Computed values

Task: estimate the r2SCAN+rVV10 result for Mn2TeO6 [P42/mnm].
Answer: bulk modulus 184 GPa

When TiMg2O4 (Fd-3m) is measured, the formation enthalpy is -2164 kJ/mol (298 K).
Q: What does r2SCAN+U give for TiMg₂O₄ [Cmmm]?
A: The energy of formation is -3.1 eV per atom.

Q: What does HSEsol give for In₃₂TeSe₃₂S₁₅ [Imm2]?
A: The calculated band gap is 2.2 eV.

Task: estimate the r2SCAN+rVV10 result for Cs4MgCl6 [R-3c].
Answer: net moment 0.0 μB per atom

Q: What does DFT (r2SCAN) give for the (110) face of beta-ZnNi [Pm3̄m]?
A: The adsorption energy of H2O by r2SCAN is -0.31 eV, the adsorption energy of NH3 by r2SCAN is -0.72 eV and the adsorption energy of H2O less that of NH3 by r2SCAN is 0.41 eV.

Task: estimate the DFT (r2SCAN) result for In₂Au₂SrNa [Pmn2₁].
Answer: bulk modulus 51 GPa

Task: estimate the DFT (r2SCAN) result for the (010) face of InCdAg₃ [P2₁/m].
Answer: work function 4.4 eV

Task: estimate the DFT (r2SCAN) result for the (11-21) surface of HoRhSn [P-62m].
Answer: surface energy 1.2 J/m²